DFT results

With r²SCAN, of the electrons alone, at long wavelengths, we obtain for rhombohedral ZnScGaO4 (R3m, #160) a refractive index of 2.008 and a linear birefringence of 0.031.
With Boltzmann equation in PET-OMAD, on a structure that the potential relaxed and DFT didn't, we obtain for tetragonal Ag2CdGeTe4 (I-4, #82) (temperature: 300) a ratio of coherences' conductivity κ_C to total lattice thermal conductivity at 300 K (Boltzmann equation, machine-learned force field) of 7.36 %, a Γ_4ph/Γ_total of heat-carrying modes (300 K, BTE, ML potential) of 26.1 %, a Λ at κ_cum/κ_L = 0.5 (MLP-based phonon BTE, 300 K) of 43.7 nm, a MLIP lattice thermal conductivity in the a direction at 300 K from the phonon BTE of 1.22 W m-1 K-1, a lattice thermal conductivity κ_b at 300 K from BTE calculations with an ML potential of 1.22 W m-1 K-1 and a κ_L,c(300 K) from MLIP + phonon BTE of 1.18 W m-1 K-1.